crystal; theory; remark; result
CdP2 (100)/Ta3N5 (110); r2SCAN+rVV10; -; "work of separation 1.00 J/m2; minimum atom–atom distance between film and substrate 2.33 Å; interface dipole -0.0793 eV"
I41/amd TiO2(112) on R-3m CdCN2(11-20), fit 3; r2SCAN+rVV10; -; "work of separation 0.596 J/m2; minimum atom–atom distance between film and substrate 2.11 Å; interface dipole 1.58 eV"
Fm-3m HoTe(100) on Pm-3m BaSnO3(100); r2SCAN+rVV10; this method failed a lab check: work of separation; work of separation 3.79 J/m2
SrO (100)/LiCl (100), coincidence cell 2; r2SCAN+rVV10; -; "work of separation 0.376 J/m2; minimum atom–atom distance between film and substrate 1.88 Å; interface dipole -0.488 eV"